* single Pt atom adsorbed on Ni(110): RPBE distance to the nearest Ni atom (at the easiest hop's saddle) 2.39 Å, height above the clean surface's outermost atom (at the easiest hop's saddle) 1.27 Å, Bader charge (at the easiest hop's saddle) -0.49 e, magnitude of its Hirshfeld spin moment (at the easiest hop's saddle) 0.43 μB